Formula, System, Theory, Remark, Result
aluminium nitride, "Ni at the Al position (Ni(Al)), charge -2, spin 1/2, about Cs symmetry, nucleus: Al with 4 N at 1.82 to 1.91 Å, 3.17 Å from the atom with the most spin", HSE06, the isotropic part lacks core polarization, ²⁷Al isotropic hyperfine coupling constant 2.12 MHz; axial part b of the aluminum-27 hyperfine interaction (A∥ = A_iso + 2b) 0.60 MHz
first activated complex in the rupture of the Si-O bond of the SiO₂ model cluster Si(OH)₂F-OSi(OH)₃ by H2O in aqueous medium, "1 further explicit water, in pure water, associative path; at this point: Si-O forms", ωB97M-V/SMD//B3LYP-D4, -, WBI(Si–O_leaving) 0.71; IAO partial charge of the central Si 1.97 e; IAO charge on the leaving O -1.02 e; forming-bond Si–O Wiberg index 0.19